Calculated properties

We ran r2SCAN+rVV10 on amorphous B48C37H15 at 2.484 g/cm³ (remark: a learned potential made the glass; the glass is under strong stress) and found that its high-frequency dielectric constant is 13.4 and its static permittivity εs is 20.2. When amorphous silicon-carbon-nitrogen (49 at.% Si, 40 at.% C and 11 at.% N, 2.800 g/cm3) is calculated with r2SCAN+rVV10 (remark: a learned potential made the glass), the high-frequency dielectric constant is 7.16 and the static permittivity εs is 12.5. When a-SiCNH (atomic ratio Si:C:N:H = 17:15:18:50, 1.943 g/cm3) is calculated with r2SCAN+rVV10 (remark: a learned potential made the glass), the high-frequency dielectric constant is 3.44 and the static permittivity εs is 5.46. We ran r2SCAN+rVV10 on a-Sn0.29Al0.25In0.24Ga0.22Ox (remark: a learned potential made the glass) and found that its high-frequency dielectric constant is 3.88 and its static permittivity εs is 13.6. We ran r2SCAN+rVV10 on amorphous Sn49Zn26Al18In7 oxide (remark: a learned potential made the glass) and found that its high-frequency dielectric constant is 4.04 and its static permittivity εs is 14.1. When amorphous La92Hf8 oxide is calculated with r2SCAN+rVV10 (remark: a learned potential made the glass), the high-frequency dielectric constant is 4.34 and the static permittivity εs is 27.5. We ran r2SCAN+rVV10 on amorphous Zr36Hf26Nb23Sr15 oxide (remark: a learned potential made the glass) and found that its high-frequency dielectric constant is 4.34 and its static permittivity εs is 19.4. We ran r2SCAN+rVV10 on a-La0.5Hf0.4Pb0.1Ox (remark: a learned potential made the glass) and found that its high-frequency dielectric constant is 4.39 and its static permittivity εs is 24.6. We ran r2SCAN+rVV10 on a-Si0.64Sr0.29Al0.07Ox (remark: a learned potential made the glass) and found that its high-frequency dielectric constant is 2.46 and its static permittivity εs is 6.81. When a-Si0.6B0.32Zr0.08Ox is calculated with r2SCAN+rVV10 (remark: a learned potential made the glass), the high-frequency dielectric constant is 2.26 and the static permittivity εs is 4.22. When amorphous Si61Ba39 oxide is calculated with r2SCAN+rVV10 (remark: a learned potential made the glass), the high-frequency dielectric constant is 2.67 and the static permittivity εs is 9.78. When a-Ta0.65Ga0.35Ox is calculated with r2SCAN+rVV10 (remark: a learned potential made the glass), the high-frequency dielectric constant is 3.76 and the static permittivity εs is 14.8. When amorphous hafnium aluminum lanthanum zirconium oxynitride (Hf0.46Al0.26La0.15Zr0.13O1.013N0.522) is calculated with r2SCAN+rVV10 (remark: a learned potential made the glass), the high-frequency dielectric constant is 4.86 and the static permittivity εs is 21.1. When a-B0.69Si0.23Ca0.08Ox is calculated with r2SCAN+rVV10 (remark: a learned potential made the glass), the high-frequency dielectric constant is 2.30 and the static permittivity εs is 4.63. We ran r2SCAN+rVV10 on a-Hf0.61Ta0.39Ox (remark: a learned potential made the glass) and found that its high-frequency dielectric constant is 4.37 and its static permittivity εs is 18.8. We ran r2SCAN+rVV10 on amorphous aluminum silicon calcium oxynitride (Al0.4Si0.4Ca0.2O1.011N0.393) (remark: a learned potential made the glass) and found that its high-frequency dielectric constant is 3.03 and its static permittivity εs is 9.10. When amorphous hafnium zirconium aluminum silicon oxynitride (Hf0.68Zr0.17Al0.1Si0.05O0.78N0.78) is calculated with r2SCAN+rVV10 (remark: a learned potential made the glass), the high-frequency dielectric constant is 5.79 and the static permittivity εs is 23.5. When a-Zr0.76La0.24Ox is calculated with r2SCAN+rVV10 (remark: a learned potential made the glass), the high-frequency dielectric constant is 4.57 and the static permittivity εs is 23.7. We ran r2SCAN+rVV10 on a-Se0.65Ge0.3As0.05 (remark: a learned potential made the glass) and found that its high-frequency dielectric constant is 6.59 and its static permittivity εs is 9.17. We ran r2SCAN+rVV10 on a-Si0.61K0.3Na0.09Ox (remark: a learned potential made the glass) and found that its high-frequency dielectric constant is 2.18 and its static permittivity εs is 5.85. We ran r2SCAN+rVV10 on amorphous Ge48S37Se15 (remark: a learned potential made the glass) and found that its high-frequency dielectric constant is 9.69 and its static permittivity εs is 19.2. When a-Si0.51La0.36Al0.13Ox is calculated with r2SCAN+rVV10 (remark: a learned potential made the glass), the high-frequency dielectric constant is 3.00 and the static permittivity εs is 11.6. We ran r2SCAN+rVV10 on a-Se0.41Te0.28Sb0.19Ge0.12 (remark: a learned potential made the glass) and found that its high-frequency dielectric constant is 10.5 and its static permittivity εs is 23.4. We ran r2SCAN+rVV10 on a-Si0.47Te0.27Se0.26 (remark: a learned potential made the glass) and found that its high-frequency dielectric constant is 7.61 and its static permittivity εs is 9.65. We ran r2SCAN+rVV10 on a-Al0.78Mg0.22Ox (remark: a learned potential made the glass) and found that its high-frequency dielectric constant is 2.79 and its static permittivity εs is 8.81. When a-Hf0.64Mg0.19Nb0.1Al0.07Ox is calculated with r2SCAN+rVV10 (remark: a learned potential made the glass), the high-frequency dielectric constant is 4.19 and the static permittivity εs is 19.1. We ran r2SCAN+rVV10 on a-Ta0.64Nb0.27Si0.09Ox (remark: a learned potential made the glass) and found that its high-frequency dielectric constant is 4.22 and its static permittivity εs is 21.3. When a-Se0.57S0.27Ge0.16 is calculated with r2SCAN+rVV10 (remark: a learned potential made the glass), the high-frequency dielectric constant is 5.87 and the static permittivity εs is 7.27. We ran r2SCAN+rVV10 on a-La0.6Zr0.4Ox (remark: a learned potential made the glass) and found that its high-frequency dielectric constant is 4.41 and its static permittivity εs is 25.5. We ran r2SCAN+rVV10 on amorphous silicon zirconium lanthanum oxynitride (Si0.66Zr0.19La0.15O0.609N0.877) (remark: a learned potential made the glass) and found that its high-frequency dielectric constant is 4.27 and its static permittivity εs is 14.5. When amorphous Al93Si7 oxide is calculated with r2SCAN+rVV10 (remark: a learned potential made the glass), the high-frequency dielectric constant is 2.82 and the static permittivity εs is 8.67. When a-Se0.56Si0.44 is calculated with r2SCAN+rVV10 (remark: a learned potential made the glass), the high-frequency dielectric constant is 5.68 and the static permittivity εs is 7.37.